Simulation summary

We ran PBEsol on SrZn₂TeO₆ (space group R3̄) and found that its shear modulus (Hill average) is 45.09 GPa, its Young's modulus (Hill average) is 117.8 GPa, its elastic constant C11 is 218.5 GPa, its elastic constant C12 is 99.78 GPa and its elastic constant C13 is 52.27 GPa.